HSE06 on r2SCAN geometries run on a-In-Zn-O (cation ratio In:Zn = 1:1), O atom (bonded to 3 In; 2.91 Å from the defect) at interstitial H (charge +1; as a hydroxyl; nearest metals In at 2.6 Å, Zn at 2.6 Å, In at 2.6 Å, In at 2.7 Å and In at 3.2 Å) (remark: such values missed their lab check; a learned potential made the glass) finished: quadrupole coupling C_Q of ¹⁷O = 5.90 MHz
LAK on r2SCAN geometries run on amorphous In-Ga-Zn oxide (In:Ga:Zn = 1:3:6), O atom (bonded to 1 Ga and 2 Zn; 3.94 Å from the defect) at an O vacancy holding one H (charge +1; as H on metal; the missing O was bonded to 1 Ga and 2 Zn; nearest metals Zn at 1.8 Å, Ga at 1.8 Å, Ga at 2.8 Å, Zn at 2.9 Å and Zn at 3.4 Å) (remark: such values missed their lab check; a learned potential made the glass; the sign means little, as η is near 1) finished: quadrupole coupling C_Q of ¹⁷O = -3.91 MHz